[rev-vdW-DF2] VPtS4 (P-3m1, #164): magnetic moment = 0.18 μB/atom
[DFT (PBEsol)] Y4HfRh5 (P4/mmm, #123), +1.5% uniaxial strain along [001], other dimensions held: near-Fermi-level density of states (DOS, window half-width ≈ 0.2 eV) = 0.485 states/eV per atom
[PET-MAD-S 1.6 (machine-learned potential)] Mg3YTe4 (Cmmm, #65), +3% biaxial strain in the (001) plane: E_strain = 13.60 meV/atom, average in-plane normal stress (+ tensile, − compressive) = 2.513 GPa
[PET-OMat-S+D3(BJ) (machine-learned potential)] C24H18N6 (P-1), +1.2% biaxial strain in the (010) plane: E_strain = 0.407 meV/atom, average in-plane normal stress (+ tensile, − compressive) = 0.169 GPa
[DFT (PBEsol)] Y12AlSn3 (P4/mmm), +2.25% shear strain between [110] and [001]: near-Fermi-level density of states (DOS, window half-width ≈ 0.4 eV) = 1.194 states/eV per atom, E_strain = 1.640 meV/atom, shear stress component = 0.870 GPa
[SevenNet-0 (machine-learned potential)] HfNiSi2 (Pmn2_1, #31): formation energy = -0.60 eV per atom
[rev-vdW-DF2] Ti3SSe3Te2 (P3m1): near-Fermi-level density of states (DOS, window half-width ≈ 0.2 eV) = 0.422 states/eV per atom
[DFT (r2SCAN)] FeSb2O6 (P-31m, #162): incompressibility = 133 GPa
[PET-MAD-S 1.6 (machine-learned potential)] NaIn3 (Pm-3m, #221): wavenumber of the lowest-lying optical phonon at the Brillouin zone centre (negative if imaginary) = 65.25 cm-1
[r2SCANh] AsCl5 (C2/m, #12), at 1 GPa: theoretical E_g = 2.23 eV
[DFT (r2SCAN)] AgCu2Cl4 (P-42m), at 2 GPa: ΔV/V = -6.823 %
[DFT (PBEsol)] CrMnPt6 (P4/mmm, #123): magnetic moment = 0.84 μB/atom
[MS-PBEl] CoTi2S4 (C2/m), at 4 GPa: near-Fermi-level density of states (DOS, window half-width ≈ 0.2 eV) = 0.558 states/eV per atom
[DFT (r2SCAN)] RuPd3 (Pm-3m, #221): crystallographic density D_x = 11.98 g/cm³, mean nearest-neighbour distance = 2.741 Å, lattice parameter along the a axis = 3.877 Å, ⟨d⟩ from the Ru site to its 12 NNs = 2.741 Å
[PET-OMat-S (machine-learned potential)] ReFe2Si (Fm-3m, #225): arithmetic mean of the Voigt and Reuss shear moduli = 71.03 GPa, VRH Young's modulus = 195.5 GPa, C11 = 315.4 GPa, C12 = 235.9 GPa, C44 = 104.7 GPa, ν_H = 0.376
[DFT (PBEsol)] Fe4As3PSe4 (P-1, #2), P-1 order with 50% unlike pairs: average volume per atom = 15.0 Å³/atom